DFT-r2SCAN predicts that Mg at the Hf position next to S at the O position (Mg_Hf–S_O) in monoclinic hafnium oxide (global-minimum configuration found for each charge state) (remark: not checked against measurements) has a lowest principal value of the force dipole tensor at defect charge q = +2, Fermi level at the top of the valence band (positive when it dilates the crystal) of 4.7 eV, a second-largest principal value of the elastic dipole tensor Pij at q = +2 with the Fermi level at the valence band edge (positive sign for expansion) of 13.4 eV and a largest principal value of the elastic dipole tensor in charge state +2 with the Fermi level at the VBM (positive for lattice expansion) of 14.3 eV.
DFT-HSE06 predicts that Se on Si's site next to interstitial Cl in diamond cubic Si in Fd-3m (in its lowest form at each charge) has a lowest principal value of the force dipole tensor at defect charge q = +1, Fermi level at the top of the valence band (positive when it dilates the crystal) of 4.0 eV, a second-largest principal value of the elastic dipole tensor Pij at q = +1 with the Fermi level at the valence band edge (positive sign for expansion) of 6.0 eV and a largest principal value of the elastic dipole tensor in charge state +1 with the Fermi level at the VBM (positive for lattice expansion) of 32.1 eV.